DFT results

formula  symmetry  system  method  remark  calculated E_gap [eV]
La3Mn2N5  #71  (100) face, 3.6 Å slab  HSE06  not the ground state; doubtful  0.4
Co3NiSi4Yb2  #21  -  HSE06  -  0.0
YCoAl2  -  (001) film, about 14 Å thick  PBEsol  -  0.0
CsIBr2  R-3m  -  PBEsol+D3(BJ)  -  1.7